Computed values

gaseous CoCl(NH2), name: amidochlorocobalt by ωB97X-D3(BJ) → Hirshfeld charge q(Co) 0.48 e, Hirshfeld charge q(Cl) -0.33 e, amido ligand charge (Hirshfeld) -0.16 e, Hirshfeld spin population on the Co atom 2.71, Hirshfeld spin population on the Cl atom 0.06, Hirshfeld spin density on the amido ligand 0.23
4H-SiC [P63mc], B on Si's site next to interstitial H, 4H polytype, charge 0, on the Si site with 4 C at 1.89 to 1.90 Å, atom: B with 3 C at 1.65 Å, part of the defect by r2SCAN → ground-state q_Bader(B) 1.75 e
a-In–Ga–Zn–O with cation ratio In:Ga:Zn = 2:1:2, O atom (bonded to 3 In and 1 Ga; 3.16 Å from the defect) at an O vacancy holding one H (charge -1; as H on metal; the missing O was bonded to 3 In and 1 Ga; nearest metals Ga at 1.6 Å, In at 2.2 Å, In at 2.4 Å, In at 2.5 Å and Ga at 3.4 Å) by r2SCAN (remark: such values missed their lab check; a learned potential made the glass; it may ionize in a larger cell; metals trap two of the electrons, and in HSE06 such forms are almost never as stable as charge +1; includes a lasting rearrangement of the glass) → oxygen-17 quadrupolar coupling C_Q -2.55 MHz, quadrupole asymmetry parameter η 0.84
hydrogen adatom on a clean silver (111) surface, coverage 0.87 per nm² by r²SCAN+rVV10 → shortest H-Ag bond length between adsorbate and surface 1.91 Å
SiCl₃CH₃(ads) → CH₃(ads) + SiCl₃(ads) on TiSi(210) (Si termination, cell axes b < c < a) by rev-vdW-DF2 (remark: this method missed its lab check; a lower path, on which other bonds change too, may exist) → forward activation barrier from the adsorbed reactant 1.97 eV, apparent activation energy relative to the gas-phase reactant 1.35 eV
wz-CoO(0001) with 5.7 bridging OH nm⁻², as a model of the native oxide on cobalt, reaction RuCp2 → Ru(C5H5)* + C5H5* (RuCp2 = bis(cyclopentadienyl)ruthenium), 1.40 nm² cell, gas at 10 Pa by transition-state theory on r²SCAN+rVV10 (remark: this method missed its lab check on sticking probabilities; a lower path may exist; the saddle covers only part of the step; with estimated vibrations) → log₁₀ of the Arrhenius prefactor for the surface reaction starting from the adsorbed state, in s⁻¹, at 250 °C 12.4, decadic logarithm of the rate coefficient in s⁻¹ for reaction out of the adsorbed state at 250 °C -8.8
OH-terminated α-quartz SiO₂(0001) (geminal silanols, 9.7 OH/nm²), etch step (*O)SiF3 + Cl2(g) → *OCl + SiClF3(g) (Cl2 breaking the last Si-O back bond; once the site has reacted with 1 HF), 1.44 nm² cell by HSE06-D3(BJ)//r²SCAN+rVV10 (remark: r2SCAN+rVV10 missed its lab check on barriers; a lower path may exist) → barrier height ΔE‡ above the adsorbed pre-reaction complex 3.29 eV, transition-state energy relative to the separated reactants 3.08 eV, backward barrier from the surface-bound products 1.93 eV, overall Ea (max. rise from any state to a later one, incl. desorption) 3.29 eV
h-boron nitride [P6₃/mmc], Pb_B by DD-RSH-CAM (remark: spin-orbit coupling matters here, and is left out; this method missed its lab check) → (0/+) charge transition level above the VBM 2.09 eV, donor ionization energy (0/+) 4.64 eV, acceptor ionization energy (-/0) 3.01 eV, (-/0) charge transition level below the CBM 3.72 eV
clean (0001) surface of ruthenium, reaction Ru(EtCp)(dmpd) → C14H19Ru* + H* (by C-H scission; Ru(EtCp)(dmpd) = (2,4-dimethylpentadienyl)(ethylcyclopentadienyl)ruthenium) at a full inhibitor layer of butylphosphonic acid (bound by BuPO3H2 → PC4H10O3* + ½ H2; 5.7 per nm²), less one molecule per cell,, 1.57 nm² cell, gas at 10 Pa by transition-state theory on optB88-vdW//r²SCAN+rVV10 (remark: not checked against measurements; a higher saddle may lie on the way; an unconfirmed saddle; the reference layer relaxed to a lower form; with estimated vibrations) → Arrhenius Ea of the reaction from the adsorbed state at 250 °C 2.94 eV, decadic logarithm of the rate coefficient in s⁻¹ for reaction out of the adsorbed state at 250 °C -14.3, log10 of the reaction probability at 250 °C -27.0
gas-phase dissociative electron attachment e⁻ + InMe3(NHMe2) → InMe2(NHMe2)⁻ (as loosely held pieces) + CH3 by ωB97M-V//ωB97X-D3(BJ) (remark: not checked against measurements) → thermodynamic threshold (T = 0 K) 2.05 eV
the Σ29 (730)[001] symmetric tilt grain boundary in bcc W by RPBE (remark: the same calculation in r2SCAN missed its lab check) → grain boundary energy 2.621 J m⁻²
the reaction CH3CH* → CH2CH* + H* on Si-terminated ZrSi2(021) (axes c < a < b) by harmonic transition-state theory on rev-vdW-DF2 (remark: this method missed its lab check on barriers) → decadic logarithm of the forward rate coefficient in s⁻¹ at 200 °C 8.6, decadic logarithm of the forward rate coefficient in s⁻¹ at 300 °C 9.3, decadic logarithm of the forward rate coefficient in s⁻¹ at 400 °C 9.7, common logarithm of the rate constant of the back reaction in s⁻¹ per site, at 300 °C and unit coverages 5.5